GeSb2Te4 (R-3m): theory against experiment

Formation energy. Calculations give 0.033 eV/atom with PET-MAD-S 1.6 (machine-learned potential), 0.127 eV/atom with LAK, -0.012 eV/atom with rev-vdW-DF2, 0.027 eV/atom with r2SCAN+rVV10, -0.115 eV/atom with HSE06+D3, 0.004 eV/atom with rVV10, 0.041 eV/atom with DFT-r2SCAN, 0.012 eV/atom with PET-OMat-S (machine-learned potential), -0.012 eV/atom with DFT-PBEsol, -0.018 eV/atom with DFT-PBE, -0.026 eV/atom with PET-OMAD-S (machine-learned potential) and -0.019 eV/atom with SevenNet-l3i5 (machine-learned potential). In the lab it is -79.14 kJ/mol, or -0.1172 eV/atom (formation enthalpy, layered tetradymite-like, 298 K, silver-saturated, extrapolated from 455-505 K, EMF of galvanic cells).